Calculated properties

When the recoil ejection of SiCl3 from the surface of Si(111):H (1 H per top Si) + 2.6 HCl/nm² (T = 0 K, supercell area 1.15 nm², outward normal recoil of the whole SiCl<sub>3</sub> species, with its Si atom 0.82 Å deeper than the topmost atom and 1 Si–Si bond to the surface) is calculated with HSE06 on r²SCAN geometries (remark: the same calculation in r2SCAN missed its lab check on differences between elements' cohesive energies), the frozen-atom removal energy (to take neutral SiCl3 far away with every atom frozen) is 2.78 eV.

We ran r²SCAN+rVV10 on r²SCAN geometries on the recoil ejection of SiF from the surface of Si0.5Ge0.5(100)-(2×1), with one H on each dimer atom, then modified (H replaced by F: 3.3 per nm²) (outward momentum normal to the surface imparted to the entire SiF moiety, attached via 3 Si–Ge bonds with its Si lying 1.52 Å beneath the topmost atom, 1.22 nm² simulation cell, 0 K) (remark: not checked against measurements) and found that its frozen-atom removal energy (to take neutral SiF far away with every atom frozen) is 6.02 eV.

When the recoil ejection of H from the surface of α-cristobalite SiO2(101) with 4.9 single silanols per nm² (topmost H, bonded to 1 surface O atom, initial velocity along the outward normal, 1.63 nm² supercell, T = 0 K) is calculated with DFT-r2SCAN (remark: not checked against measurements), the frozen-atom removal energy (to take neutral H far away with every atom frozen) is 5.57 eV.